First-principles data

monoclinic HfO2 (P21/c), interstitial H next to interstitial N, net spin 1 μB at charge +1 and 0 μB at charge 0, in a metastable form at charge +1 by HISS (remark: one charge is never the lowest (negative U); the host also self-traps holes; such barriers missed their lab check, and real ones can be far lower) -> ΔEb for h⁺ capture (Marcus), initial charge state 0 0.00 eV
the gas-phase ion-pair formation e⁻ + SiH2(nBu) → SiH(nBu)⁺ + H⁻ + e⁻ by CCSD(T)//ωB97X-D3(BJ) (remark: not checked against measurements) -> 0 K thermochemical limit for the reaction 9.76 eV
Cl⁻ + F channel of DEA to gaseous ClF by B2GP-PLYP-D3(BJ)//ωB97X-D3(BJ) (remark: not checked against measurements) -> 0 K thermochemical limit for the reaction -1.08 eV
TiSi (Pnma), interstitial C, another low-lying interstitial site, carbon adjacent to 4 titanium and 2 silicon atoms, 1.78 Å from the nearest titanium position in the perfect crystal by PBEsol on rescaled r2SCAN geometries (remark: not checked against measurements) -> energy relative to the most stable r2SCAN site (C with 2 Si and 4 Ti neighbors) excluding zero-point energy -0.01 eV
SnO2 (amorphous), reaction Sn-O + HF → Sn-F + H-O of one molecule with one Sn-O bond, one scissile bond of 1.93 Å selected for a low-lying transition state, with 5 O around the target Sn and 2 Sn around the leaving O, whose other bond is at 141° to it by PBE0-D3(BJ) on r2SCAN+rVV10 geometries (remark: the same calculation in r2SCAN+rVV10 missed its lab check on reaction energies; a learned potential made the glass; other bonds change too; the search is unsure in glasses with a metal; the molecule falls apart with no barrier; the attacked bond doesn't fully break) -> reaction energy relative to the gas-phase molecule and the pristine glass (negative = exothermic) -1.54 eV
gaseous GaH2(NMe3), name: dihydrido(trimethylamine)gallium by binary-encounter-Bethe (BEB) theory on Hartree-Fock orbitals with an ωB97M-V threshold (remark: not checked against measurements) -> total electron impact ionisation cross-section at 50 eV 13.6 Å², total electron impact ionisation cross-section at 70 eV 14.3 Å², total electron impact ionisation cross-section at 100 eV 13.9 Å², total electron impact ionisation cross-section at 200 eV 11.1 Å², total electron impact ionisation cross-section at 500 eV 6.67 Å², total electron impact ionisation cross-section at 1000 eV 4.12 Å²
H at the (221)[1-10] Σ9 STGB of fcc Cu, number of solute atoms per unit GB area = 1.3 nm⁻² by r2SCAN (remark: this method missed its lab check) -> most negative segregation energy among the sites, from the most stable site in bulk Cu (negative = attractive) -0.20 eV
2H-AlN, Sb(i) diffusion, path: the lowest for long-range travel within one plane, charge -1 by HSE06 (remark: depends on the cell's size; a rival form or path lies close; not checked against measurements) -> lowest principal value of the elastic dipole difference, saddle point minus orientation-averaged ground state (positive = expansive) -7.8 eV, middle eigenvalue of ΔP = P_saddle − ⟨P_ground state⟩, with ⟨ ⟩ the average over orientations (positive for lattice expansion) -7.7 eV, ΔP_max, largest principal elastic dipole of the transition state after subtracting the orientation-averaged ground-state dipole (positive for dilatation of the crystal) 21.6 eV
interstitial oxygen in amorphous indium gallium zinc oxide (In:Ga:Zn = 1:3:2), site relaxing to a peroxide at q = 0, first O: d(O–Ga) = 1.87 Å, d(O–Zn) = 2.06, 2.44 Å, second O: d(O–Zn) = 1.94, 1.99 Å, EF = E_CBM, μ_O = ½E(O2) by HISS (remark: a learned potential made the glass; not checked against measurements, and a related check on crystals missed; one site in one model) -> formation energy of the defect in the 0 charge state 1.02 eV, formation energy of the defect in the -2 charge state -1.95 eV
uncovered (111) face of iridium, Cl atom (bonded to Mo, and to Ir of the surface; Cl-Mo 2.57 Å, Cl-surface Ir 2.38 Å; one of 2 alike) of intact adsorbed MoOCl4, surface concentration Γ = 0.98 nm⁻² by RPBE ΔSCF on r2SCAN+rVV10 geometries (remark: its lab check passed, but had no case like this; partly dissociated, with a bond stretched by over 18%; at best metastable, as a reacted form is lower) -> EB(Cl 2p3/2) (EF = 0, calibrated to one experimental line) 198.11 eV
splitting of chemisorbed CH3CHCH2 into adsorbed CH3CHCH and a hydrogen adatom on Si-terminated MoSi2(112) with the tetragonal structure by harmonic transition-state theory on RPBE//rev-vdW-DF2 (remark: the surface itself rearranges) -> log10 k_fwd (s⁻¹) at 200 °C 0.2, log10 k_fwd (s⁻¹) at 300 °C 2.4, log10 k_fwd (s⁻¹) at 400 °C 4.0, log10 of the backward rate constant in site⁻¹ s⁻¹ at 300 °C and unit coverages -1.9, log10 of the probability of reaction per surface impingement from the gas at 300 °C -11.6
clean (110) facet of W, reaction Mo(CO)6 → Mo(CO)5* + CO* at a full inhibitor layer of butylphosphonic acid (bound by BuPO3H2 → PC4H10O3* + ½ H2; 5.4 per nm²), 1.48 nm² surface unit cell by rev-vdW-DF2//r2SCAN+rVV10 (remark: not checked against measurements; a structure isn't fully relaxed; an inhibitor lifts off the surface, over an unknown barrier; from a constrained structure, not a true saddle; includes a rearrangement of the surface; the inhibitors move aside, over an unknown barrier) -> ΔETS (vs. separated reactants) 4.93 eV, activation barrier from the adsorbed state 5.36 eV, ΔETS = ETS(with inhibitor) − ETS(without inhibitor), best site on each surface 9.77 eV
a-InGaZnO4, Ga atom (bonded to 5 O; 3.65 Å from the defect) at an O vacancy (charge +2; the missing O was bonded to 1 In, 2 Ga and 1 Zn; nearest metals Ga at 2.3 Å, In at 2.4 Å, Ga at 2.5 Å, Ga at 2.8 Å and Zn at 2.9 Å) by r2SCAN (remark: not checked against measurements; a learned potential made the glass; without the cell's charged background, about 0.2 eV higher per unit of positive charge; with the core hole its sign may differ) -> Ga 1s XPS binding energy shift (initial-state approximation) referenced to the mean of all Ga sites in the defect-free film 0.22 eV, initial-state chemical shift of the Ga 1s XPS binding energy from the same atom's defect-free value 0.16 eV
reaction NH3* + Br* → NH2* + HBr* on Mo(110) precovered with 6.2 Br per nm², 1.12 nm² surface supercell by RPBE//rev-vdW-DF2 (remark: the barrier may be too high, as the path starts above the reactants' lowest state) -> Ea relative to separately adsorbed reactants 1.96 eV, activation energy of the reverse reaction from the separately adsorbed products 0.32 eV
Si etch reaction in which HF2⁻(aq) accompanied by NH4⁺(aq) cleaves the Si-Si bond of the model cluster SiH2(SiH3)-SiH3, 3 extra explicit H2O, [preassociated etchant] = 1 M, associative mechanism by ωB97M-V/SMD//B3LYP-D4 (remark: this method missed its lab check; the change with temperature is unreliable) -> Gibbs energy of activation at 80 °C taken as the largest increase from the reactants or any preceding minimum 109.7 kJ/mol, log₁₀(k_TST/s⁻¹) per bond (80 °C, [preassociated etchant] = 1 M) -3.4
zircon-type HfSiO4, Hf vacancy, charge -3, spin 1/2, about Cs symmetry, nucleus: Si with 4 O at 1.60 to 1.69 Å, 1.69 Å from the atom with the most spin by HSE06 (remark: this charge is never the stable one) -> net unpaired spin inside the atomic Voronoi polyhedron -0.004 electrons, site-projected net spin of s character (PAW sphere) -0.004 electrons, atomic p spin population ρp (PAW sphere) -0.009 electrons, d contribution to the site's PAW-sphere spin magnetisation 0.003 electrons
step in which adsorbed CH3C(CH)CHC(CH)CH3 and adsorbed O react to give adsorbed CH3C(C)CHC(CH)CH3 and adsorbed OH on Ru(10-15) by harmonic transition-state theory on rev-vdW-DF2 (remark: this method missed its lab check on barriers) -> 200 °C forward rate constant per site at unit coverages, log10(k/s⁻¹) 4.1, 300 °C forward rate constant per site at unit coverages, log10(k/s⁻¹) 5.7, 400 °C forward rate constant per site at unit coverages, log10(k/s⁻¹) 6.8, log10 of the backward rate constant in site⁻¹ s⁻¹ at 300 °C and unit coverages 1.1
one Ir atom on free-standing monolayer 1T-HfS2 with one S vacancy in the upper face, at the transition state for passing through by r2SCAN+rVV10 -> out-of-plane position relative to the sheet center plane 0.17 Å, atoms-in-molecules (AIM) charge on Ir -0.83 e, site-projected moment of Ir (Hirshfeld scheme) 0.54 Bohr magnetons, total magnetization 1 Bohr magnetons, r_min(Ir–S) 2.43 Å, r_min(Ir–Hf) 2.45 Å
[TaOF5]2- in aqueous media, singlet octahedral complex by B3LYP-D4/C-PCM with no outer waters -> highest harmonic vibrational frequency 844 1/cm
atomic Si(ads) on the Si-terminated (210) plane of CsCl-type RuSi, without reconstruction, thermodynamically most stable termination by r2SCAN (remark: not checked against measurements; this ideal face wouldn't be stable in equilibrium) -> Vineyard hopping prefactor ν across [001] 62 THz, imaginary frequency of the transition state across [001] (absolute value) 3.5 THz
amorphous mixed oxide of indium, gallium and zinc in the atomic proportions 1:3:6, O atom (bonded to 1 In and 2 Zn at 1.92 to 2.04 Å), quenched structure 4, no defects by HSE06 on r2SCAN geometries (remark: such values missed their lab check; a learned potential made the glass) -> ¹⁷O quadrupole coupling constant (C_Q) 3.87 MHz
gaseous SbI⁺, doublet, cation of: antimony monoiodide by ωB97X-D3(BJ) -> interatomic distance d(Sb-I) 2.528 Å
the Si-terminated fluorite CoSi2(111) / 3.3 O atoms per nm² / Si-terminated fluorite CoSi2(111) junction, listed from the bottom up, close-packed rows parallel, the two leads aligned by LAK + Landauer transport (remark: the same calculation in r2SCAN missed its lab check on sharp joins of pure metals; an idealized interface; may not be converged; a lower structure may exist) -> RA product 1.67 fΩ m², mean electron reflectance 57.8 %, Landauer conductance per unit area 0.3466 ×10¹⁵ S/m²
Si-H scission by HF (aq., Si(SiH3)2(OH)-H cluster for Si), explicit solvation by 3 further H2O, 1 mol dm⁻³ etchant, by an associative mechanism by LC-ωPBE-D3(BJ)/SMD//B3LYP-D4 (remark: this method missed its lab check) -> Gibbs energy of activation at 25 °C taken as the largest increase from the reactants or any preceding minimum 68.5 kJ/mol, lg(k/s⁻¹) per bond from Eyring theory at 25 °C and c(etchant) = 1 mol/L 0.8
phenol adsorbed on bare NiSi(010), in the setting Pnma, whose b is the shortest axis, undissociated, 0.89 molecules/nm² by r2SCAN+rVV10 (remark: the thin slab distorts; the surface is metastable, as it has a lower form) -> shortest adsorbate–surface C–Ni distance 2.13 Å, shortest adsorbate–surface C–Si distance 1.97 Å, largest change in C–C bond distance upon adsorption 0.139 Å, largest change in C–O bond distance upon adsorption -0.033 Å, largest change in O–H bond distance upon adsorption 0.011 Å
the gas-phase dissociation HC3N → NCC + CH, parent molecule: cyanoacetylene by ωB97M-V//ωB97X-D3(BJ) (remark: not checked against measurements) -> ΔE_diss(0 K) 9.14 eV
La on Si's site in a stack of amorphous SiO2 between Mo(110) electrodes with 1.8 more O per nm², 7.2 Å from the electrode's outer plane at interface 1, in the amorphous SiO2, at a site bonded to 4 O, 8.9×10¹³ per cm² by LAK (remark: one site in one model; includes a wider rearrangement of the stack; not checked against measurements) -> formation energy at the electrode's Fermi level (against double hcp La and Si) -1.59 eV
F atom loss from gaseous GeHF to form GeH by r2SCAN-D4//ωB97X-D3(BJ) (remark: not checked against measurements) -> ΔE_diss(0 K) 5.28 eV
4-layer stack of InSe in AbbA BaaB AccA CaaC stacking, stacking written from the bottom layer up, anion sites capitalized by r2SCAN+rVV10 (remark: not checked against measurements) -> VB maximum position w.r.t. the vacuum above the slab (at 0.11 of the Γ→K segment) -5.735 eV, fraction of the VBM state localized on layer 1 from the bottom 15 %, fraction of the VBM state localized on layer 2 from the bottom 36 %, fraction of the VBM state localized on layer 3 from the bottom 35 %, fraction of the VBM state localized on layer 4 from the bottom 14 %, zone-center conduction-band minimum (CBM) measured from the upper-surface vacuum level -4.547 eV
methyl-terminated OSG (SiCOH) with Me/Si = 1.0 (Si22C22O33H66 cell), reaction Si-O + NH3 → Si-NH2 + H-O of one molecule with one Si-O bond, 3 typical bonds, averaged by r2SCAN on r2SCAN+rVV10 geometries (remark: the same calculation in r2SCAN+rVV10 missed its lab check on reaction energies; the glass is a bond-switching model) -> reaction energy relative to the gas-phase molecule and the pristine glass (negative = exothermic) 0.70 eV
a-Ta2O5 with a surface OH coverage of 4.7 per nm², reaction O-H* + Hf(NMe2)4 → O-Hf(NMe2)3* + HNMe2 (Hf(NMe2)4 = tetrakis(dimethylamido)hafnium), 1.27 nm² surface unit cell, gas-phase pressure of 10 Pa by transition-state theory on optB88-vdW//r2SCAN+rVV10 (remark: r2SCAN+rVV10 missed its lab check on sticking probabilities; an upper limit; no saddle was found; one patch of a glass that a learned potential made; the slab has a lower form; with estimated vibrations) -> base-10 logarithm of the reactive sticking coefficient, 250 °C 0.0
gas-phase ion-pair formation e⁻ + SnH3(iPr) → SnH3⁻ + iPr⁺ + e⁻ by B2GP-PLYP-D3(BJ)//ωB97X-D3(BJ) (remark: not checked against measurements) -> 0 K thermochemical limit for the reaction 8.10 eV